Computed values

According to HSE06 ΔSCF on r2SCAN+rVV10 geometries, a surface O atom (bonded to 2 Al, and to Si of the adsorbate; 0.1 Å above the adsorbate-free surface's top heavy atom) beside reacted SiH2Cl2 (split into SiH2 (on O) and 2 × Cl (on Al)) on clean α-Al2O3(0001) (adsorbed at a surface density of 0.73 × 10¹⁴ per cm²) (remark: its lab check passed, but had no case like this; other products may be lower) has an E_B(O 1s) (adsorbate-free surface E_vac = 0, calibrated to one experimental line) of 536.48 eV and a ΔBE(O 1s) vs. the substrate peak of 1.24 eV.
At the DFT-r2SCAN level, cubic Ge [#227] (pure shear stress on the (111) plane in the [11-2] direction) shows a volume strain ε_V under 1.4% applied shear strain of 0.0 %, a volume strain ε_V under 3.5% applied shear strain of 0.0 %, a volume strain ε_V under 7% applied shear strain of 0.0 %, a volume strain ε_V under 10.5% applied shear strain of 0.0 %, a volume strain ε_V under 14% applied shear strain of -0.1 % and a volume strain ε_V under 17.5% applied shear strain of -0.3 %.
According to DFT-r2SCAN, V_O + N near the interface of a-Al2O3 on a-In3GaZn2O8 (0.4 Å into the a-Al2O3 from interface 2) (remark: one site in one model; a metastable level in HSE06; includes a wider rearrangement of the stack; the same calculation in HSE06 missed its lab check) has a thermodynamic charge-state transition energy (+4/+3) measured from the valence band top of amorphous In3GaZn2O8 of 1.01 eV, a thermodynamic charge-state transition energy (+3/+2) measured from the valence band top of amorphous In3GaZn2O8 of 0.31 eV and a thermodynamic charge-state transition energy (+1/0) measured from the valence band top of amorphous In3GaZn2O8 of 0.37 eV.
At the r2SCAN with HSE06 band edges level, the Ru_i defect in c-BAs (best-case growth conditions for incorporation, μ_Ru = -1.35 eV with the elemental standard state as zero) (remark: a lower state may be missing; not checked against measurements) shows a defect formation energy of the +2 charge state for E_F at the valence band edge of 5.83 eV, a defect formation energy of the +1 charge state for E_F at the valence band edge of 5.82 eV, a defect formation energy of the 0 charge state for E_F at the valence band edge of 6.33 eV, a defect formation energy of the -1 charge state for E_F at the valence band edge of 8.02 eV and a formation energy with the Fermi level at midgap of 6.33 eV.
At the PBE0-D3(BJ)//ωB97X-D3(BJ) level, the Mn(CO) + Cl⁻ channel of DEA to gaseous MnCl(CO) (remark: not checked against measurements; a ligand is only loosely held, with no true bond) shows a thermochemical onset at 0 K of 0.96 eV.
According to r2SCAN + Landauer transport, the (203)[010] symmetric tilt grain boundary in C11b WSi2 (remark: this method missed its lab check on pure metals' clean boundaries; a lower structure may exist; sensitive to the cell, as the crystal has few channels; may not be converged) has a resistance-area product of 11.8 fΩ m², a mean electron reflectivity of 64.2 % and an areal Landauer conductance of 0.05427 ×10¹⁵ S/m².
According to B2GP-PLYP-D3(BJ)//ωB97X-D3(BJ), gas-phase dissociative attachment (e + Sb(CF3)3 → CF3 + Sb(CF3)2⁻) (remark: not checked against measurements) has a thermochemical onset at 0 K of -0.18 eV.
At the TASK on r2SCAN geometries level, heavily indium-doped β-Ga2O3 (C2/m) with dopants occupying 4.17% of the gallium sites (1.6×10²¹ atoms/cm³) (r2SCAN cell dimensions of the dopant-free crystal, periodic neutral dopants on 6-coordinate sites with O ligands, local point group m, spin-orbit effects excluded) (remark: not checked against measurements) shows an electron–dopant scattering potential (rms matrix element × cell volume) for states 0.67 Å⁻¹ apart and 1.21 eV from the band edge of 4 eV Å³.
At the LAK on r2SCAN geometries level, a Ga atom (neighbours O at 1.82, 1.84, 1.88 and 1.89 Å; nearest metal In at 2.79 Å; 4.7 Å from the defect) at an O vacancy (charge +1; the missing O was bonded to 3 In and 1 Ga; nearest metals In at 2.0 Å, In at 2.3 Å, In at 2.5 Å, Ga at 2.7 Å and Zn at 3.5 Å) in amorphous InGaZnO4 of low density (4.75 g/cm³) (remark: a learned potential made the glass; this form is never the stable one in HSE06) shows a s-projected atomic spin population (PAW sphere) of 0.004 electrons, a l = 1 projected spin population in the atom's PAW augmentation sphere of 0.003 electrons and a d spin density integrated over the atom's PAW sphere of 0.001 electrons.
At the DD-PBE0 + transition-state theory with r2SCAN prefactors level, interstitial hydrogen in amorphous In2O3 (number of atoms: 180, sample index: 6) (remark: a learned potential made the glass; the activation energy is too high, to judge by measurements) shows a log10 D (cm²/s) at 100 °C, q = +1 of -19.4, a log10 D (cm²/s) at 200 °C, q = +1 of -15.7, a log10 D (cm²/s) at 300 °C, q = +1 of -13.2 and a log10 D (cm²/s) at 400 °C, q = +1 of -11.4.
According to DFT-r2SCAN, the In_Hf-N_O complex in monoclinic HfO2 (charge +1, at a 3-fold site of O, C1 symmetry, local vibrational mode: the only one, mainly a stretch of O-N) has a KE(defect N)/KE(mode) of 0.56 and a squared amplitude of the normalised mass-weighted eigenvector on one O atom at a distance of 1.41 Å from the defect N of 0.43.
At the r2SCAN+rVV10 level, the reaction [C5H7O2]* + Hf(MeCp)2Me2 → Me* + [C5H7O2]Hf(MeCp)2Me (Hf(MeCp)2Me2 = dimethylbis(methylcyclopentadienyl)hafnium) at a full inhibitor layer of acetylacetone (enol) (bound by Hacac + NH2* → C5H7O2* + NH3; 3.4 per nm²) on a-Si3N4 slab terminated by NH2 (4.3 nm⁻²) and NH (4.3 nm⁻²) (A = 1.16 nm² per cell) (remark: not checked against measurements; from a constrained structure, not a true saddle; its edge-sharing tetrahedra may be unusually reactive; one patch of a glass that a learned potential made; the slab has a lower form) shows an apparent activation energy relative to the separated reactants of 3.52 eV and a surface reaction barrier starting from the adsorbed state of 4.28 eV.
At the HSE06 ΔSCF on r2SCAN+rVV10 geometries level, an N atom (in AlClH2N; bonded to 2 H and Al; accepting an H bond from O) of the adsorbed product of the step O-AlCl2* + NH3 → O-AlCl(NH2)* + HCl (earlier: AlCl3 monomer binds at O-H and loses Cl as HCl) on α-cristobalite SiO2(101) with 4.9 Q³ silanols/nm² (adsorbed at a surface density of 0.61 × 10¹⁴ per cm²) (remark: not checked against measurements; the product may have lower forms) shows a N 1s binding energy shift relative to N bonded to 3 H in gas-phase NH3 of -1.26 eV.
According to DFT-HSE06, N on As's site next to a vacancy of As in zinc-blende GaAs [F-43m] (charge 0, spin 1/2, about C1 symmetry, nucleus: As with 4 Ga at 2.44 to 2.56 Å, 2.56 Å from the atom with the most spin) (remark: this charge is never the stable one; the isotropic part lacks core polarization; in a test radical the isotropic part was over 25% off the all-electron value) has an isotropic hyperfine coupling to arsenic-75 of 176 MHz and a ⁷⁵As anisotropic hyperfine constant b (A∥ = a + 2b) of 22.9 MHz.
According to r2SCAN-D4/SMD//B3LYP-D4, aqueous silicon–hydrogen bond oxidation in the Si(GeH3)2(OH)–H cluster model of SiGe with HO2⁻ as the oxidizing agent (extra explicit H2O: 3, etchant: 1 mol/L, reaction type: multistep oxidation) (remark: this method missed its lab check) has a Gibbs free energy of activation ΔG‡ at 25 °C for the greatest climb from the reactants or any previously reached minimum of 37.6 kJ/mol and a log10 of the Eyring rate constant per bond (s⁻¹) at 25 °C and 1 M etchant of 6.2.
At the ωB97X-D3(BJ) level, the transition state (TS) for gas-phase formation of W(OSi(OSiH3)3)Cl4 and CH3Cl from WCl5 and Si(OCH3)(OSiH3)3 (doublet path, step 2 of 2; second reactant: a molecular model of a methoxy group; surface modeled: silica) shows a W–Cl separation for the bond that undergoes scission in the reaction of 2.29 Å, a bond order (Mayer) of the W–Cl bond broken on going from reactants to products of 1.09, a C–O separation for the bond that undergoes scission in the reaction of 3.51 Å, a bond order (Mayer) of the C–O bond broken on going from reactants to products of 0.00, a W-O bond distance (bond that forms during the reaction) of 1.82 Å and a W-O Mayer bond order (bond formed by the reaction) of 1.21.